Computed values

| formula | symmetry | case | theory | remark | result |
|---|---|---|---|---|---|
| CH₃CHO* on Ni(111) | - | - | rev-vdW-DF2 | this method missed its lab check on binding energies | adsorption free energy in the harmonic approximation at 200 °C and 10 Pa 0.47 eV; adsorption free energy in the harmonic approximation at 300 °C and 10 Pa 0.74 eV; adsorption free energy in the harmonic approximation at 400 °C and 10 Pa 1.01 eV |
| low-density non-crystalline InGaZnO₄ (mass density 5.24 g/cm³) | - | Zn atom (bonded to 4 O and 1 H; to 4 O without the defect; 1.77 Å from the defect) at an O vacancy with one H 2.6 Å away (charge -1; as H on metal; the missing O was bonded to 2 In and 2 Zn; the metals nearest to the vacant site are In at 1.6 Å, In at 2.0 Å, Zn at 2.2 Å, Zn at 2.3 Å and Ga at 3.4 Å) | HSE06 on r²SCAN geometries | such values missed their lab check; a learned potential made the glass; metals trap two of the electrons, and in HSE06 such forms are almost never as stable as charge +1 | C_Q(⁶⁷Zn) 31.6 MHz |
| hexafluoroacetylacetone (enol) adsorbed on fluorinated monoclinic ZrO2(-111), with 18.0 F per nm² | - | coverage 0.75 × 10¹⁴ cm⁻², molecular state | r²SCAN+rVV10 | the surface is metastable, as it has a lower form; a bond of the surface opens | slab deformation energy 1.24 eV; E(adsorbate in adsorbed geometry) − E(relaxed free adsorbate) 0.86 eV; interaction energy between the distorted adsorbate and distorted surface -3.19 eV; dispersion component of the adsorption energy from the nonlocal correlation functional -0.29 eV |
| ZrHfO₄ | Pc | Al-Ti pair (Al_{Zr}–Ti_{Hf}), polar orthorhombic phase, Hf and Zr in alternate (001) planes, charge -2, spin 1/2, about C1 symmetry, nucleus: Hf with 7 O at 2.02 to 2.31 Å, 3.78 Å from the atom with the most spin | HSE06 | - | Voronoi spin population of the atom 0.002 electrons; d-orbital spin population in the atom's PAW sphere 0.002 electrons |
| tetragonal HfSiO₄ | I4₁/amd | F-Si pair (F_{O}–Si_{Hf}), charge 0, C1 symmetry, atom: the defect's F, with 1 Si and 1 Hf as neighbours | r²SCAN | - | valence angle ∠(Si–F–Hf) 100 degrees |
| α-cristobalite SiO2(101) with 2.4 OSiMe3 and 2.4 OH per nm² | - | band of the symmetric C-H stretch of CH3 bonded to Si (the lower in wavenumber of 2 such; one mode per cell) at the reacting site after the step O-H* + HfCl4 → O-HfCl3* + HCl, 1.6 nm² cell | GGA-PBEsol | not checked against measurements; one of several forms of this termination; the product may have lower forms | IR intensity per cell with the field normal to the surface 0.1 km/mol |
| amorphous 1:3:2 indium-gallium-zinc oxide | - | Ga atom (bonded to 4 O; 3.67 Å from the defect) at an O vacancy holding one H (charge +1; as H on metal; the missing O was bonded to 2 Ga and 1 Zn; nearest metals Ga at 1.8 Å, Ga at 1.9 Å, Zn at 2.2 Å, Ga at 2.9 Å and Zn at 3.4 Å) | HSE06 on r²SCAN geometries | such values missed their lab check; a learned potential made the glass | NQCC C_Q for Ga-71 11.2 MHz |
| reaction MoCp2Cl2* → MoCp2Cl* + Cl* on Mo(110) | - | - | r²SCAN+rVV10//rev-vdW-DF2 | this method puts whole depositions too far uphill; an adsorbate's ring lies on the surface, and has nearly left its metal | reaction energy relative to isolated adsorbed species, without coadsorbate interactions -3.46 eV |
| bulk InSb (F-43m) in which 1.56% of the antimony sites are occupied by tellurium (impurity density 2.3×10²⁰ cm⁻³) | - | periodic impurity array (q = 0), undoped r2SCAN+rVV10 latt. params., w/o SOC | r²SCAN | the same calculation in HSE06 missed its lab check | computed carrier-induced bandgap shift at matched electron density (undoped host, uniform neutralising background) -0.001 eV |
| amorphous 2:1:3 indium-gallium-zinc oxide | - | Ga atom (bonded to 5 O; 2.39 Å from the defect) at interstitial H (charge +1; as a hydroxyl; nearest metals Ga at 2.4 Å, In at 2.5 Å, Zn at 2.6 Å, Zn at 2.7 Å and In at 3.2 Å) | r²SCAN | not checked against measurements; a learned potential made the glass; includes a lasting rearrangement of the glass; without the cell's charged background, about 0.2 eV higher per unit of positive charge; with the core hole its sign may differ | Ga 1s BE shift (initial state only) vs. mean Ga BE of the defect-free film 0.04 eV; defect-induced initial-state shift in the Ga 1s binding energy of the same atom 0.15 eV |
| bare Cu(111) surface | - | Si atom (bonded to 3 H and N, and to 2 Cu of the surface) of intact adsorbed (di-sec-butylamino)silane, surface concentration Γ = 1.14 nm⁻² | r²SCAN on r²SCAN+rVV10 geometries | - | Bader charge on Si in the ground state 2.35 e; Bader charge on core-ionised Si, counting the hole's positive charge 1.33 e; gain in QTAIM electron population of the adsorbate due to the core hole (exaggerates the charge transfer) 0.99 |
| wurtzite AlN | P6₃mc | Ca-Mg pair (Ca_{Al}–Mg_{Al}), charge +1, spin 3/2, about Cs symmetry, nucleus: Al with 4 N at 1.86 to 1.89 Å, 1.86 Å from the atom with the most spin, mean of 2 alike | r²SCAN on HSE06 geometries | a state with opposed spins is lower; the ground state is unsure | e²qQ/h of ²⁷Al -3.34 MHz; Voronoi spin population of the atom -0.004 electrons |
| cubic PdCu | Pm3̄m | under uniaxial tension along [100], all other stress components relaxed | r²SCAN | past the first instability in r2SCAN | smallest copper–copper separation at maximum stress between atoms that were neighbours at zero strain 2.88 Å; length of the longest original Cu–Cu bond at the stress maximum 3.20 Å; smallest palladium–palladium separation at maximum stress between atoms that were neighbours at zero strain 2.88 Å; length of the longest original Pd–Pd bond at the stress maximum 3.20 Å; min. Cu-Pd distance at max. stress (neighbors defined at zero strain) 2.59 Å; max. Cu-Pd interatomic distance at max. stress (zero-strain neighbor list) 2.59 Å |
| hydroxylated α-Al₂O₃(11̄02) with 4.1 terminal and 4.1 bridging OH per nm² | - | ordered monolayer of the aminosilane C14H16F17NSi (O-H* + R-SiMe2(NMe2) → O-SiMe2R* + HNMe2, R = 1H,1H,2H,2H-perfluorodecyl), molecular coverage 2.74 nm⁻², 2 per periodic cell | r²SCAN+rVV10 on rev-vdW-DF2 geometries | not checked against measurements | per-molecule reaction energy ΔEr (from the uncoated surface and gaseous reactant, ΔEr < 0 favorable) -1.67 eV |
| tetragonal (P42/nmc) Hf0.25Zr0.75O2 with Ca on 6.25% of the cation sites and compensating vacancies on 3.12% of the O sites | - | stress-free, one quasi-random Zr23Hf7Ca2O62 cell | r²SCAN+rVV10 | the tetragonal cell is distorted, and is tetragonal only on average | Ca effective coordination number 6.7; mean bond length at Ca sites 2.358 Å; Zr effective coordination number 6.7; mean bond length at Zr sites 2.152 Å; Hf effective coordination number 6.6; mean bond length at Hf sites 2.126 Å |
| zinc-blende GaAs | F-43m | Ga on As's site next to a vacancy of As, charge +2, spin 1/2, about Cs symmetry, nucleus: Ga with 3 As at 2.43 to 2.47 Å and 1 Ga at 2.46 Å, 2.46 Å from the atom with the most spin, mean of 2 alike | PBEsol on HSE06 geometries | probably depends on the cell's size | Voronoi spin population of the atom 0.098 electrons |
| Ge(100)-(2×1), with one H on each dimer atom | - | band of the bend of GeH bonded to three Ge (16 modes per cell), 1.3 nm² cell | r²SCAN+rVV10 | not checked against measurements | IR intensity per cell with the field normal to the surface 2.3 km/mol |
| amorphous Ga-Zn oxide (Ga:Zn = 2:1) | - | Ga atom (with a share of the trapped electrons; neighbours O at 1.87, 1.89 and 1.94 Å; nearest metal Ga at 2.67 Å; 1.43 Å from the defect) at an O vacancy (charge 0; the missing O was bonded to 2 Ga and 1 Zn; nearest metals Ga at 1.4 Å, Ga at 1.7 Å, Zn at 2.1 Å, Ga at 3.5 Å and Ga at 3.8 Å) | r²SCAN ΔSCF | not checked against measurements; a learned potential made the glass | ΔBE(Ga 2p) relative to the Ga mean in the defect-free film -0.32 eV |
| transition state of the gas-phase oxidative addition Rh(hfac)(CO)2 + SiH2Cl2 → Rh(SiH2Cl)(hfac)Cl(CO)2 | - | singlet path; hfac: hexafluoroacetylacetonate | ωB97X-D3(BJ) | - | r(Si–Cl) for the bond being broken 2.25 Å; Mayer bond order of the breaking Si–Cl bond 0.72; incipient Rh–Si bond distance 2.53 Å; MBO of the forming Rh–Si bond 0.52; incipient Rh–Cl bond distance 2.41 Å; MBO of the forming Rh–Cl bond 0.57 |
| (110)-oriented silicon with hydrogen surface termination outside the reaction site | - | band of the rock of GeH3 bonded to Si (mixed with the motion of the slab's own bonds; 2 modes per cell) at the reacting site after the step GeH4(g) → GeH3* + H* (at two bonded surface atoms (bare Si and bare Si)), lateral cell size 1.3 nm² | rev-vdW-DF2 | not checked against measurements; the product may have lower forms | IR intensity per cell with the field normal to the surface 1.2 km/mol |
| monoclinic HfO2 | P21/c | Ca on Hf's site next to S on O's site, charge +4, at a 3-fold site of O, C1 symmetry, local vibrational mode: the 2nd highest of 3 | PBEsol at r²SCAN's lattice | its lab check passed, but had no case like this; the structure may be metastable in r2SCAN | harmonic frequency 827 cm-1 |
| a bilayer of WSSe (S-W-Se from the bottom) on WSSe (Se-W-S from the bottom) in AbA BcB stacking | - | under a vertical pressure of 8 GPa, sites lettered from the bottom, anions in capitals | HSE06 on r²SCAN+rVV10 geometries | not checked against measurements | zone-center VBM energy with the top-side vacuum level set to zero -4.533 eV; fraction of the VBM probability density in layer 1 from the bottom 46 %; fraction of the VBM probability density in layer 2 from the bottom 55 %; E_CBM(K) − E_vac (top side) -3.519 eV; contribution of layer 1 from the bottom to the conduction band minimum 100 %; contribution of layer 2 from the bottom to the conduction band minimum 0.00 % |
| gas-phase abstraction Rh(CH3NC(CH3)NCH3)(CO)₂ + NH₂ → Rh(CH₃NC(CH₃)NCH₂)(CO)₂ + NH₃ | - | Me-amd: N,N'-dimethylacetamidinate | PBE0-D3(BJ)//ωB97X-D3(BJ) | the same calculation in ωB97M-V missed its lab check on transition metals' reaction enthalpies | H(products) − H(reactants) at 298 K -91.3 kJ mol⁻¹ |
| FE Hf₀.₅Zr₀.₅O₂(111) (Pca2_1) between (111)-oriented iridium plates with no voltage across them | - | 6 cation planes thick, ordered alloy, fcc Ir strained to fit the film, abrupt single-domain model, polarization counted from cubic fluorite, with 1/2 O added for each outermost cation at its top interface, polarized toward the top interface | TASK on r²SCAN+rVV10 geometries | not checked against measurements | E⊥ in the film (normal to the film plane, negative if opposing P) 3.4 MV/cm |